Calculated properties

vdW-DF-cx run on Heusler-type trimanganese silicide, -1.2% uniaxial strain along [001] finished: mean density of states in a window of roughly ±0.2 eV centred on E_F = 1.114 states/eV per atom, mean Fermi speed = 1.756 10⁵ m/s, spin polarisation in the vicinity of the Fermi level = 58.25 %, highest spin magnetic moment among all atomic sites = 2.063 μB [expt.: unstrained Mn3Si (DO3, Fm-3m): ordered moment 0.19 μB (for Mn, A,C site)]
r²SCAN+SOC run on Mo1 Pd5 [P-62m] finished: mean density of states in a window of roughly ±0.2 eV centred on E_F = 0.928 states/eV per atom